DFT results

SnCdCu2Se2S2 (C2, #5); HSE06 with spin-orbit coupling where it matters, at 300 K; valence-band DOS effective mass md* from HSE06 1.03 m₀
scandium carbide Sc3C4 (P4/mnc, #128); r2SCAN; magnetic moment per atom 0.0 μB per atom
RuSn7Ag16Te8S16(100) surface (P1, #1); r2SCAN+rVV10; E_surf 0.4 J/m2
YAsS (Pnma, #62); r2SCAN+rVV10; cell volume per atom 21 Å3/atom
LiHf3As4 (P2/c); r2SCAN (remark: 95% if the elements aren't told apart); percentage of total facet area from the dominant form in the equilibrium morphology 61.6 %
scandium hafnium nitride ScHf6N8 (Fm-3m, #225); r2SCAN; ωp,min over all directions 5.43 eV; maximum directional plasma frequency ωp,max 5.43 eV; plasma frequency ωp along a 5.43 eV; ωp,b 5.43 eV; c-axis plasma frequency 5.43 eV; root mean square Fermi velocity 10.14 10⁵ m/s
Zn2GeSiN4 (Pmn21); HSE06; cell volume per atom 11 Å3/atom
hafnium titanium oxide Hf2TiO6 (P42/mnm, #136); r2SCAN; ΔHf -3.6 eV per atom
lanthanum tantalum nitride La3Ta2N6 (I4/mmm, #139); r2SCAN; magnetic moment per atom 0.0 μB per atom
SnGa8Cd7P8S8 (P1, #1); r2SCAN; ion-clamped dielectric constant (r²SCAN) 8.10
Ni-Al compound Ni4Al (I4/m, #87); r2SCAN; magnetic moment per atom 0.3 μB per atom
yttrium copper antimonide Y12Cu5Sb (Immm, #71), (110)-oriented surface; r2SCAN; E_surf 1.0 J/m2
Li4TiS4 (I-42m); HSE06; theoretical VBM–CBM gap 3.5 eV
La-Co-Ga compound La3Co2Ga3 (Cmcm, #63); r2SCAN; magnetic moment per atom 0.0 μB per atom
OsCd3In8Sn4As16 (I-4m2); r2SCAN+rVV10; magnetic moment per atom 0.0 μB per atom
CsGaS3 (P21/c), (110) surface; band alignment in G0W0 (on r2SCAN's bands) (remark: about 0.7 eV more on a face of like energy); G0W0 ionization potential of the most stable surface 5.95 eV; electron affinity χ at the G_0W_0 level 1.33 eV